Simulation summary

compound  system  functional  remark  result
bare α-Al2O3(0001)  C atom (in C2H6ClSi; bonded to 3 H and Si; C-Si 1.83 Å) of reacted SiMe2Cl2 (split into C2H6ClSi (on O) and Cl (on Al)), coverage 0.73 per nm²  r2SCAN+rVV10  other products may be lower  C–H bond length 1.09 Å; height h above the top non-H atom of the adsorbate-free slab 2.6 Å
clean β-Si3N4(0001) surface  C atom (bonded to H, 2 C and Zr) of intact adsorbed ZrCp(NMe2)3, coverage 0.67 per nm²  r2SCAN+rVV10  the surface is metastable, as it has a lower form; partly dissociated, with a bond stretched by over 18%  C–H bond length 1.10 Å; carbon–carbon bond length 1.47 Å; C–Zr bond length 2.54 Å; height h above the top non-H atom of the adsorbate-free slab 3.5 Å